Calculated properties

Crystal	System	Functional	Remark	Peak cross-section of the O K-edge absorption (1st of 2 peaks) [Mb]	Peak cross-section of the O K-edge absorption (2nd of 2 peaks) [Mb]
low-density amorphous InGaZnO4 (4.75 g/cm³)	O atom (neighbours Ga at 1.82 Å (which has 4 O), Zn at 1.94 Å (4 O), In at 2.04 Å (4 O)), sample 2, generated by quenching, no defect introduced, smeared by 1 eV, energy axis anchored to the peak position measured for ZnO	r²SCAN with a full core hole	not checked against measurements; a learned potential made the glass	1.11	0.49